First-principles data

| Formula | Symmetry | Method | Result | measured |
|---|---|---|---|---|
| Zn3AsTe2(11-22) surface | P6_3mc | r²SCAN+rVV10 | surface energy 0.33 J/m2 | - |
| Sn3O4 | P42/mbc | HSEsol | net magnetic moment 0.00 μB/atom | - |
| NaBa2La2Zn12 | I4/mmm | DFT (r2SCAN) | net magnetic moment 0.00 μB/atom | - |
| Mg5TeSe3S | R3m | HSE06+D3 | calculated least direct gap 2.21 eV; calculated band gap with spin-orbit coupling 0.75 eV; density 4.34 g/cm³; energy above competing phases 37 meV/atom | - |
| Ti3W3Re3Pd | P4/mmm | DFT (r2SCAN) | shear modulus 119 GPa; Young's modulus 310 GPa | - |
| Sr2Ca4Bi2MgSiO6 | Cmcm | DFT (r2SCAN) | density 4.70 g/cm³; energy above competing phases 62 meV/atom; cohesive energy 5.04 eV/atom | - |
| BeTe | F-43m | DFT (r2SCAN) | electronic permittivity by r2SCAN 6.89 | electronic permittivity 7 (zinc blende, 298 K, infrared reflection) |
| PbMg39O40 | Fmmm | DFT (r2SCAN) | volume 9.5 Å³/atom | - |
| CaSnSe2(001) surface | I4_1/amd | r²SCAN+rVV10 | surface energy 0.43 J/m2 | - |
| Sr12Mg2ZrAs8Te4 | P2 | HSEsol | formation energy -1.41 eV/atom | - |
| ilmenite-type ZnGeO3 | R-3 | HSE06 with spin-orbit coupling where it matters, at 300 K | density-of-states mass of the electrons in HSE06 0.27 mₑ | - |
| Mg20BeSe20S | P1 | HSEsol | formation energy -1.38 eV/atom | - |